Calculated properties

compound  space group  case  theory  remark  result
Ca4Po3Te  Pm-3m  -  HSE06  -  density 5.528 g/cm³; mean distance to the nearest neighbour 3.251 Å; lattice constant a 6.501 Å; mean distance from Po to its 6 nearest neighbours 3.251 Å; mean distance from Te to its 6 nearest neighbours 3.251 Å
BiScCa2O6 (010)  P21/c, monoclinic  11.5 Å film  HSE06  -  calculated smallest direct gap 2.851 eV
Sn2Be2PAs3  C2, monoclinic  -  HSE06  -  energy of formation -0.27 eV per atom
Pd5In6  C2/m  -  r²SCAN+D3(BJ)-ATM  -  density of states within about 0.4 eV of the Fermi level 0.322 states/eV per atom
NiPt2W  -  (100) surface slab, about 10 Å thick ({110} on the underlying tetragonal axes), with Pd for the outermost Ni  WC  -  work function 5.17 eV
Sn3Ge4C (11-20)  P3m1, trigonal  6.1 Å film  HSE06  -  work function 4.33 eV
Bi2Ca2TeSe3Br2  Cm, monoclinic  -  PET-OMat-S+D3(BJ) (machine-learned potential)  -  volume 30.8 Å³ per atom
AlRu3Ta4  P4/mmm, tetragonal  -  r2SCAN  -  volume 16.1 Å³ per atom
In3Ga2AsSb4  Imm2  (100) surface, 8.9 Å film  HISS  -  electron affinity 3.86 eV
Co3Ru2  -  (100) surface slab, about 11 Å thick ({211} on the underlying cubic axes), with Cu for the outermost Ru  PBEsol  doubtful  density of states within about 0.2 eV of the Fermi level 1.394 states/eV per atom; spin polarisation near the Fermi level -19.47 %; largest spin moment on one atom 1.504 μB
AuKRbP  P21/m, monoclinic  Au-site Zn (ZnAu), 1 in 8  r2SCAN  -  lattice constant a 6.141 Å; lattice constant b 6.124 Å; lattice constant c 6.496 Å; mean distance from the doped site to its 2 nearest neighbours 2.280 Å; change in volume per atom -1.362 %
ZrHf3O  P1, triclinic  neutral native O interstitial (O(i)), 30-atom cell, from the pure elements  MACE-MPA-0 (machine-learned potential)  -  defect formation energy -5.47 eV